Computed values

## theta-alumina, complex of a vacant Al site and substitutional N on the O site, charge +1, spin 1/2, on the Al site with 4 O at a mean 1.77 Å and the O site with 3 Al at a mean 1.83 Å, about C1 symmetry, nucleus: O with 3 Al at 1.76 to 1.89 Å, 2.48 Å from the atom with the most spin
HSE06 results
net p spin on the atom (in its PAW sphere): 0.007 electrons